Compound & Symmetry & Case & Method & Remark & Result \\
\hline
β-Ga2O3 & C2/m & F on O's site next to a vacancy of O, in the lowest form on its migration path & r2SCAN meta-GGA & a rival form or path lies close; not checked against measurements & relaxation volume (charge +1, Fermi level at the valence band top) -2.2 Å³; relaxation volume (charge +1, Fermi level at the conduction band bottom) 5.0 Å³ \\
monoclinic HfO2 & P21/c & C on O's site next to Ti on Hf's site, in its lowest form at each charge & HSE06 hybrid DFT & an unsure charge correction; energies and stresses disagree on it; not checked against measurements & relaxation volume (charge +4, Fermi level at the valence band top) 4.0 Å³; relaxation volume (charge +4, Fermi level at the conduction band bottom) 4.3 Å³ \\
3C-SiC & F-43m & interstitial In, in the lowest form on its migration path & DFT (PBEsol) & not checked against measurements & relaxation volume (charge +3, Fermi level at the valence band top) 18.7 Å³; relaxation volume (charge +3, Fermi level at the conduction band bottom) 16.8 Å³ \\
diamond cubic silicon & - & interstitial H atom adjacent to an interstitial N atom (H_i–N_i), in its lowest form at each charge & DD-r2SCAN & - & relaxation volume (charge 0) 13.9 Å³; slope of the formation energy with tensile biaxial strain in the (001) plane (charge 0, minimum over orientations) -112 meV/%; slope of the formation energy with tensile biaxial strain in the (001) plane (charge 0, maximum over orientations) -107 meV/%; slope of the formation energy with tensile strain under uniaxial stress along [110] (charge 0, minimum over orientations) -116 meV/%; slope of the formation energy with tensile strain under uniaxial stress along [110] (charge 0, maximum over orientations) 11 meV/% \\
alpha-alumina & No. 167 & Al vacancy (VAl), in its lowest form at each charge & HSEsol & not checked against measurements & relaxation volume (charge -2, Fermi level at the valence band top) 4.7 Å³; relaxation volume (charge -2, Fermi level at the conduction band bottom) -11.2 Å³ \\
beta-Si3N4 & P63/m & B on Si's site next to interstitial O, in its lowest form at each charge & HSE06 hybrid DFT & not checked against measurements & relaxation volume (charge -1, Fermi level at the valence band top) -4.9 Å³; relaxation volume (charge -1, Fermi level at the conduction band bottom) -7.2 Å³; slope of the formation energy with tensile biaxial strain in the (001) plane (charge -1, Fermi level at the valence band top) 152 meV/%; slope of the formation energy with tensile strain under uniaxial stress along [100] (charge -1, Fermi level at the valence band top, minimum over orientations) -8 meV/%; slope of the formation energy with tensile strain under uniaxial stress along [100] (charge -1, Fermi level at the valence band top, maximum over orientations) 86 meV/% \\
w-aluminum nitride & - & Au atom occupying an Al lattice site (AuAl), in its lowest form at each charge & r2SCAN meta-GGA & not checked against measurements & relaxation volume (charge -2, Fermi level at the valence band top) 11.6 Å³; relaxation volume (charge -2, Fermi level at the conduction band bottom) -1.9 Å³; slope of the formation energy with tensile biaxial strain in the (001) plane (charge -2, Fermi level at the valence band top) -406 meV/%; slope of the formation energy with tensile strain under uniaxial stress along [100] (charge -2, Fermi level at the valence band top) -145 meV/% \\
HZO (HfZrO4) & No. 7 & Ta atom occupying a Hf lattice site (TaHf), an ordered alloy, in its lowest form at each charge & HSE06 hybrid DFT & not checked against measurements & relaxation volume (charge -1, Fermi level at the valence band top) 1.0 Å³; relaxation volume (charge -1, Fermi level at the conduction band bottom) -0.8 Å³ \\
low quartz (silica) & - & N atom occupying an O lattice site adjacent to an interstitial F atom (N_O–F_i), in its lowest form at each charge & DD-r2SCAN & not checked against measurements & relaxation volume (charge 0) 12.0 Å³; slope of the formation energy with tensile biaxial strain in the (001) plane (charge 0) -56 meV/%; slope of the formation energy with tensile strain under uniaxial stress along [100] (charge 0, minimum over orientations) -39 meV/%; slope of the formation energy with tensile strain under uniaxial stress along [100] (charge 0, maximum over orientations) -3 meV/% \\
wurtzite gallium nitride & - & Mg atom occupying a Ga lattice site (MgGa), in its lowest form at each charge & HSE06 hybrid DFT & not checked against measurements & relaxation volume (charge -1, Fermi level at the valence band top) 3.0 Å³; relaxation volume (charge -1, Fermi level at the conduction band bottom) -3.1 Å³; slope of the formation energy with tensile biaxial strain in the (001) plane (charge -1, Fermi level at the valence band top) -45 meV/%; slope of the formation energy with tensile strain under uniaxial stress along [100] (charge -1, Fermi level at the valence band top) -15 meV/% \\